Sn2HgS3 [I4/mmm], (100) surface, 8.1 Å film; DFT-HSE06; ionization potential (IP) 5.3 eV
PbSe₂Sn(100) surface [P4/nmm, tetragonal], film thickness 6.5 Å; rev-vdW-DF2; ionization potential (IP) 4.4 eV
In₂Se₅(100) surface [I4/m, tetragonal], film thickness 7.3 Å; BLYP+D3; ionization potential (IP) 5.5 eV
Cd₂SeTe(010) surface [Pmn2₁, orthorhombic], film thickness 8.9 Å; DFT-r2SCAN; ionization potential (IP) 5.7 eV
Pb₂SeTe(010) surface [C2/m, monoclinic], film thickness 17.8 Å; DFT (LDA); ionization potential (IP) 5.0 eV
Cu₂Te₃Zr(001) surface [C2/m, monoclinic], film thickness 21.4 Å; DFT-r2SCAN; ionization potential (IP) 4.3 eV
O₃PbSn(100) surface [C2/m, monoclinic], film thickness 12.6 Å; WC; ionization potential (IP) 6.4 eV
GeMn₂O₄, (010)-oriented film, thickness ~14 Å, Mg replacing the outermost Mn atoms; DFT-HSE06; ionization potential (IP) 5.3 eV
Sb4STe5 [C2/m], sheet, 2 layers; N12-SX; ionization potential (IP) 4.7 eV
CdCl₆CrTl(11-20) surface [P312, trigonal], film thickness 6.5 Å; DFT-PBEsol; ionization potential (IP) 6.3 eV
Be₃Cd₂Se₃Te₃Zn(10-10) surface [P31m, trigonal], film thickness 12.2 Å; PBEsol+D3(BJ); ionization potential (IP) 5.5 eV
NiO2 [R-3m], sheet, 3 layers; LAK; ionization potential (IP) 8.8 eV